SrCaAg (1 1 0) [C2/m, #12], 12.1 Å film; TM (remark: doubtful: it includes the strain energy of another functional's geometry); surface formation energy 0.72 J/m²